| Formula | Space group | Theory | Result |
|---|---|---|---|
| orthorhombic Al5 Ir6 Li1 | Cmmm | r²SCAN | unit cell dimension a 4.203 angstrom; cell length b 12.61 angstrom; unit cell dimension c 5.968 angstrom; volumetric mass density 13.61 g/cm^3; average nearest-neighbor distance ⟨dNN⟩ 2.559 angstrom; shortest Li–neighbor distance in the first coordination shell 2.583 angstrom |
| rhombohedral C3 Lu1 N1 Y7 | R3m | r²SCAN | unit cell dimension a 7.149 angstrom; unit cell dimension c 18.05 angstrom; volumetric mass density 5.285 g/cm^3; average nearest-neighbor distance ⟨dNN⟩ 2.446 angstrom; shortest C–neighbor distance in the first coordination shell 2.417 angstrom; maximum first-shell bond length around carbon 2.487 angstrom |